DFT results

cobalt at the (001) twist boundary (Σ5) of fcc iridium (substituting for Ir, 2.71 solute atoms per nm²) was studied in LDA + Landauer transport (remark: the same calculation in r2SCAN missed its lab check on pure metals' clean boundaries; the functionals differ widely on the added resistance; what a magnetic solute adds depends strongly on the functional; the functionals differ on the solute's moment; may not be converged), where its specific resistance of one spin channel alone (spin up) equals 1.30 fΩ m² and its specific resistance of one spin channel alone (spin down) equals 1.22 fΩ m².
Within PBEsol + Landauer transport, Mn replacing Ni at a (111) twin boundary in NiSi (MnP-type) (0.88 solute atoms per nm²) (remark: the same calculation in r2SCAN missed its lab check on pure metals' clean boundaries; what a magnetic solute adds depends strongly on the functional; may not be converged) is found to have a specific resistance of one spin channel alone (spin up) of 3.05 fΩ m² and a specific resistance of one spin channel alone (spin down) of 3.25 fΩ m².